Crystal, Space group, System, Theory, Remark, Result
zircon-type HfSiO₄, -, "defect pair of a lanthanum-on-hafnium substitution and a silicon-on-hafnium antisite, charge -2, spin 1/2, about C1 symmetry, nucleus: O with 2 Si at 1.64 to 1.71 Å and 1 La at 2.46 Å, 1.71 Å from the atom with the most spin", r²SCAN on HSE06 geometries, in a test radical the isotropic part was over 25% off the all-electron value, isotropic hyperfine interaction with the oxygen-17 nucleus -58.9 MHz; anisotropic ¹⁷O hyperfine coupling constant b (A∥ = a + 2b) -5.75 MHz
reaction AlH3(N(CH3)3)* → AlH2(N(CH3)3)* + H* on Ir(111) precovered with 2.5 Me-amd per nm², -, "1.61 nm² cell, Me-amd: N,N'-dimethylacetamidinate", harmonic transition-state theory on optB88-vdW//rev-vdW-DF2, "the same calculation in rev-vdW-DF2 missed its lab check on clean surfaces' barriers; may be too fast, as any rise to the separated fragments isn't counted", "common logarithm of the reaction probability per surface collision from the gas phase at 300 °C, layer blocking not included 0.0"
reaction Co(EtCp)2(g) + 28/3 O3(g) → Co(s) + 14 CO2(g) + 9 H2(g), -, -, ωB97M-V with measured sublimation enthalpies, this method missed its lab check, ΔH_298K for the reaction -75.42 eV
tetragonal TiBaO₃, P4mm, "niobium-on-barium substitution, chemical potentials referenced to the elemental phases", rev-vdW-DF2 with HSE06 band edges, the perfect host is probably unstable at 0 K; not checked against measurements, energy of defect formation with the Fermi level at the gap centre 0.99 eV; preferred defect charge q with the electron chemical potential at mid-gap 3 e
Al₃Ru₂, I4/mmm, "vacancy-mediated migration of calcium, substitutional on the Ru site, paired with V_Ru", PBEsol on r²SCAN geometries, not checked against measurements; activation energies built on it missed their lab check, "migration energy in the (001) plane 3.67 eV; upper-bound activation energy for migration in three dimensions 8.91 eV; highest saddle-point energy for solute jumps, relative to the most stable solute–vacancy pair 3.67 eV"
amorphous form of Ga₂O₃, -, "Ga atom (bonded to 4 O; 2.75 Å from the defect) at an O vacancy (charge +2; the missing O was bonded to 3 Ga; nearest metals Ga at 1.9 Å, Ga at 2.4 Å, Ga at 2.7 Å, Ga at 3.0 Å and Ga at 3.2 Å)", r2SCAN, such values missed their lab check; a learned potential made the glass, NQCC C_Q for Ga-71 -9.4 MHz; EFG asymmetry parameter η 0.64
α-cristobalite SiO2(101) with 4.9 single silanols per nm², -, "band of the O-H stretch of hydrogen-bonded OH bonded to Si (2 modes per cell) at the reacting site after the step Hf-O-H* + SiH(NMe2)3 → Hf-O-SiH(NMe2)2* + HNMe2 (earlier: HfCl4 binds at O-H and loses Cl as HCl, then H2O replaces the grafted group's Cl with OH, releasing HCl (three times)), 1.6 nm² cell", r²SCAN+rVV10, the product may have lower forms, mean bond distance of the stretching bonds 0.990 Å; Cartesian interatomic force constant along the bond 36.4 eV/Å²; hydrogen-bonding distance r(H···O) 1.67 Å
a-InGaZnO₄ terminated by OH at an areal density of 6.9 nm⁻², -, "band of the Si-H stretch of SiH2 bonded to two O (the lower in wavenumber of 2 such; one mode per cell) at the reacting site after the step O-H* + O-SiH2(NEt2)* → (O)2SiH2* + HNEt2 (earlier: SiH2(NEt2)2 binds at O-H and loses NEt2 as HNEt2), computational cell 1.2 nm² in area", PBEsol, "not checked against measurements; one small patch, and a learned potential made the glass; the product may have lower forms", IIR per cell (E ⊥ surface) 11 km/mol
the reaction MoO2(acac)2* → MoO(acac)2* + O* on Mo(110) precovered with 11.4 Si per nm², -, "1.75 nm² cell, acac: acetylacetonate", harmonic transition-state theory on r²SCAN+rVV10//rev-vdW-DF2, "the same calculation in rev-vdW-DF2 missed its lab check on clean surfaces' barriers; the surface itself rearranges; only an estimate, as no saddle converged; may be too fast, as any rise to the separated fragments isn't counted", log10 of the forward rate constant in s⁻¹ at 200 °C -0.8; log10 of the forward rate constant in s⁻¹ at 300 °C 1.5; log10 of the forward rate constant in s⁻¹ at 400 °C 3.1; log10 of the reaction probability per gas-surface collision at 300 °C 0.0
the aqueous cleavage of the W-O bond of WO2(OH)-OWO2OH (a cluster model of WO3) by H3PO4, -, "2 further explicit waters, etchant at 1 mol/L, a path on which the metal first binds the new group", ωB97M-V/C-PCM//B3LYP-D4, "this method missed its lab check; the change with temperature is unreliable; the metal has fewer neighbors than in many solids, so may react far more easily than its film; the metal may hold too few waters; ωB97M-V's barriers on metals are below measured ones; forms with a further bridge, which can be much lower, were left out", decadic logarithm of the Eyring–Polanyi rate per bond in s⁻¹ at 80 °C with etchant at 1 mol dm⁻³ 3.2; decadic logarithm of the Eyring–Polanyi rate per bond in s⁻¹ at 160 °C with etchant at 1 mol dm⁻³ 4.9
p(2×2) asymmetric-dimer reconstruction of clean Ge(100), -, "C atom (in C2H6N; bonded to 3 H and N; one of 2 alike) of the adsorbed product of the step ZrCp(NMe2)3 → Zr(C5H5)(NMe2)2* + NMe2*, adsorbate coverage of 0.78 per nm²", HSE06 ΔSCF on r²SCAN+rVV10 geometries, "its lab check passed, but had no case like this; the product may have lower forms", "C 1s core-level binding energy (CLBE, from the surface's pre-adsorption vacuum level, aligned to one measured peak) 289.89 eV"
rock-salt MgO, -, "bromine-on-oxygen substitution, net charge +1 e", HSE06 (partly with r²SCAN force constants) + T-matrix, not checked against measurements; the defect's scattering is probably a little low; a charged defect's resonance can depend on the cell's size, "lowest resonance frequency of phonon scattering from scattering phase shifts, sharp and broad resonances alike 5.1 THz"